DFT-HSE06 gives a neutral Zn-on-Ta antisite (Zn_Ta) in Ta2MoZn (P4/mmm, No. 123) (32-site supercell) an average DOS within approximately ±0.4 eV of the Fermi level of 0.450 states/eV per atom.
r2SCAN+rVV10 predicts that a neutral Hf-on-Co antisite (Hf_Co) in Co2HfCSi (Cmcm, No. 63) (30-site supercell) has an average DOS within approximately ±0.4 eV of the Fermi level of 0.591 states/eV per atom.
DFT (LDA) predicts that Bi replacing Nb (Bi_Nb) in TaNbMo2S8 (Pmm2, No. 25) (1 in every 4 substituted) has an average DOS within approximately ±0.4 eV of the Fermi level of 0.246 states/eV per atom.
SCAN predicts that NiHf (P31m, No. 157) has an average DOS within approximately ±0.4 eV of the Fermi level of 0.795 states/eV per atom.
r2SCAN+SOC gives In replacing Mg (In_Mg) in Mg4LaY (F-43m, No. 216) (1 in every 32 substituted) an average DOS within approximately ±0.4 eV of the Fermi level of 0.920 states/eV per atom.
mBEEF gives Ag replacing Cu (Ag_Cu) (site 1 of 2) in SrCu3 (R-3m, No. 166) (16.7% Ag doping) an average DOS within approximately ±0.4 eV of the Fermi level of 0.365 states/eV per atom.
DFT-r2SCAN gives Ga substituting for B in BaPt4B4 (I4/m) (1 in 12) an average DOS within approximately ±0.4 eV of the Fermi level of 0.249 states/eV per atom.
DFT-PBEsol gives Co3Rh5Zn4B4 (P1, No. 1) an average DOS within approximately ±0.4 eV of the Fermi level of 0.571 states/eV per atom and an excess enthalpy over a mechanical mixture of Cmcm Rh2ZnB and Cmcm Co2ZnB of 31.25 meV per atom.
r2SCAN+SOC gives Sc replacing Pt (Sc_Pt) in Pt2Sn3 (P6_3/mmc, No. 194) (8.33% Sc doping) an average DOS within approximately ±0.4 eV of the Fermi level of 0.349 states/eV per atom.
DFT-HSE06 gives Sr10Bi4O3 (I4/mmm, No. 139) an average DOS within approximately ±0.4 eV of the Fermi level of 0.363 states/eV per atom.
DFT-PBEsol gives Cr substituting for V in Zr2VAuN (P4/mmm) (25% Cr) an average DOS within approximately ±0.4 eV of the Fermi level of 0.660 states/eV per atom, an electron spin polarization in an energy window around EF of 0.86 %, a net μ_spin per cell of 0.664 Bohr magnetons and a largest atomic spin magnetic moment of 0.709 Bohr magnetons.
r2SCAN+D3(BJ) gives As replacing Te (As_Te) (site 1 of 2) in Sn2S3Te (P1, No. 1) (1 in every 4 substituted) an average DOS within approximately ±0.4 eV of the Fermi level of 0.127 states/eV per atom.